First-principles data

We ran r2SCAN+D3(BJ) on an isolated sheet of Bi<sub>6</sub>Te<sub>5</sub>SSe<sub>3</sub> (remark: doubtful: it includes the strain energy of another functional's geometry) and found that its mixing energy relative to isostructural Bi<sub>2</sub>Te<sub>2</sub>Se and Bi<sub>2</sub>S<sub>2</sub>Se sheets is 11.76 meV atom⁻¹.